First-principles data

| Crystal | Symmetry | Method | per-atom electron population of the occupied Pb(6s) states | Occupied Pb 6s band center relative to the valence band maximum [eV] | per-atom electron population of the occupied Pb(6p) states | Occupied Pb 6p band center relative to the valence band maximum [eV] | per-atom electron population of the occupied Re(5d) states | Occupied Re 5d band center relative to the valence band maximum [eV] |
|---|---|---|---|---|---|---|---|---|
| monoclinic RePbO4F | C2/m | r²SCAN+rVV10 | 1.9 | -4.38 | 0.7 | -3.51 | 3.9 | -4.91 |